crystal; space group; system; method; result
WMo₂; Fmmm; (001) facet, 6.7 Å film; PBEsol; mean density of states in a window of roughly ±0.2 eV centred on E_F 0.959 states/eV per atom
Ta4NbC5; C2/m; (100) surface, 4.6 Å film; PBE; mean density of states in a window of roughly ±0.2 eV centred on E_F 0.461 states/eV per atom
FeB-type TiSi; Pnma; -; PBEsol; mean density of states in a window of roughly ±0.2 eV centred on E_F 0.316 states/eV per atom
CuSnO₂; P4mm; -; PBE+D3(BJ); "mean density of states in a window of roughly ±0.2 eV centred on E_F 0.436 states/eV per atom; average band velocity magnitude at E_F 3.378 10⁵ m/s"